{"compound": "CoPdGe", "space_group": "P3m1, #156", "method": "PW91", "total magnetic moment per atom [Bohr magnetons per atom]": 0.34}